Simulation summary

Ru9Ir7 (space group P3m1), Ag substituting for Ru (site 1 of 9), 3.7% Ag by r²SCAN → length of lattice vector a 2.718 angstrom, unit-cell edge length c 34.70 angstrom, average bond length at the dopant site (12 nearest neighbors) 2.717 angstrom, ΔV/V (per-atom volumes) 0.448 %
NbV2Ga2 (space group C2/m) by r²SCAN → length of lattice vector a 9.011 angstrom, b-axis length 3.402 angstrom, unit-cell edge length c 6.580 angstrom
BaFe2B2O7 (space group R32), Mn(Fe) center, 1/6 substitution by PBEsol (remark: not the ground state) → length of lattice vector a 5.089 angstrom, unit-cell edge length c 24.98 angstrom, average bond length at the dopant site (4 nearest neighbors) 1.870 angstrom, ΔV/V (per-atom volumes) -2.583 %
HgZnSTe (space group I212121) by HSE06 → length of lattice vector a 5.962 angstrom, b-axis length 6.018 angstrom, unit-cell edge length c 12.08 angstrom